{"compound": "VRbBr3", "space_group": "P6_3/mmc", "method": "HSE06", "calculated Eg (direct) [eV]": 4.11}
{"compound": "CoFeSe2", "space_group": "P-4m2", "method": "HSE06", "calculated Eg (direct) [eV]": 1.89}
{"compound": "CuRb2Cl3F", "space_group": "Amm2", "method": "r2SCAN+U+rVV10", "calculated Eg (direct) [eV]": 1.94}
{"compound": "Sr2U2O7", "space_group": "Imma", "method": "HSE06", "calculated Eg (direct) [eV]": 3.55}
{"compound": "Tl2SeCl2F4", "space_group": "I4/mmm", "method": "HSE06", "calculated Eg (direct) [eV]": 3.61, "calculated energy gap including spin-orbit interaction [eV]": 3.51, "calculated direct gap Eg,dir with spin-orbit coupling included [eV]": 3.59}
{"compound": "AgCuZnSnTe4", "space_group": "I-4", "method": "HSE06", "calculated Eg (direct) [eV]": 0.44, "calculated energy gap including spin-orbit interaction [eV]": 0.20, "calculated direct gap Eg,dir with spin-orbit coupling included [eV]": 0.20}
{"compound": "C12H18Au2CuN6", "space_group": "P2_1", "method": "HSE06", "calculated Eg (direct) [eV]": 3.25, "calculated energy gap including spin-orbit interaction [eV]": 3.20}
{"compound": "K4MnCl6", "space_group": "Im-3m", "method": "HSE06", "calculated Eg (direct) [eV]": 5.07}
{"compound": "GaCsH4", "space_group": "P4_2/nmc", "method": "HSE06", "calculated Eg (direct) [eV]": 5.74, "calculated energy gap including spin-orbit interaction [eV]": 5.71}
{"compound": "Ag2HgSnTe3S", "space_group": "Cm", "method": "HSE06", "calculated Eg (direct) [eV]": 0.56, "calculated energy gap including spin-orbit interaction [eV]": 0.40, "calculated direct gap Eg,dir with spin-orbit coupling included [eV]": 0.42}
{"compound": "C4H4ClN3", "space_group": "P21/c", "method": "HSE06", "calculated Eg (direct) [eV]": 4.70, "calculated energy gap including spin-orbit interaction [eV]": 4.61}
{"compound": "Ag4OF2", "space_group": "I4/mmm", "method": "HSE06", "calculated Eg (direct) [eV]": 2.26, "calculated energy gap including spin-orbit interaction [eV]": 0.57, "calculated direct gap Eg,dir with spin-orbit coupling included [eV]": 2.23}
{"compound": "VNpTlCl6", "space_group": "P-31c", "method": "HSE06", "calculated Eg (direct) [eV]": 3.72}
{"compound": "ScNa3Br6", "space_group": "P-31c", "method": "HSE06", "calculated Eg (direct) [eV]": 4.81, "calculated energy gap including spin-orbit interaction [eV]": 4.64, "calculated direct gap Eg,dir with spin-orbit coupling included [eV]": 4.64}
{"compound": "Pa2RbSbS8", "space_group": "Cm", "method": "r2SCAN+rVV10", "calculated Eg (direct) [eV]": 1.15, "calculated energy gap including spin-orbit interaction [eV]": 0.95}
{"compound": "Sm3NiAlS7", "space_group": "P63", "method": "HSE06", "remark": "4f levels left out", "calculated Eg (direct) [eV]": 3.01}